When an Ag-for-Pt substitution (Ag_{Pt}) (next to 8 Cu and 4 Pt) in Pt-Pd-Cu compound Pt5PdCu6 (P2/m) (1 of 10 replaced) is calculated with DFT-r2SCAN (remark: doubtful: it includes the strain energy of another functional's geometry), the energy of substitution is 0.34 eV.
When an Al-for-Mg substitution (Al_{Mg}) in magnesium lead selenide MgPbSe2 (R3m) (1 of 7 replaced) is calculated with PET-OMat-S (machine-learned potential), the energy of substitution is 1.06 eV.
We ran HSE06+D3(BJ) on Sb substituting for Nb in 2H-NbS2 (P63/mmc) (1 in 8) (remark: doubtful: it includes the strain energy of another functional's geometry) and found that its energy of substitution is 4.56 eV.
When a Ge-for-Al substitution (Ge_{Al}) in Ag-Al compound AgAl (Fd-3m) (1 of 16 replaced) is calculated with DFT-HSE06 (remark: doubtful), the energy of substitution is 0.41 eV.
We ran SOGGA11 on an Au-for-Hf substitution (Au_{Hf}) in cotunnite HfO2 (1 of 8 replaced) and found that its energy of substitution is 12.87 eV.
When a Hg-for-Ga substitution (Hg_{Ga}) in Y-Ir-Ga compound Y5Ir2Ga (Fmmm) (1 of 4 replaced) is calculated with DFT (LDA) (remark: doubtful: it includes the strain energy of another functional's geometry), the energy of substitution is -0.41 eV.
When a P-for-Te substitution (P_{Te}) (next to 2 Cd and 2 Zn) in Zn2CdSeTe2 (Cm) (1 of 12 replaced) is calculated with DFT-HSE06 (remark: doubtful: it includes the strain energy of another functional's geometry), the energy of substitution is 1.82 eV.
When a Sc-for-Hf substitution (Sc_{Hf}) in a sheet of ordered Hf0.5Zr0.5STe (1 of 6 replaced) is calculated with PET-OMat-S (machine-learned potential), the energy of substitution is -0.35 eV.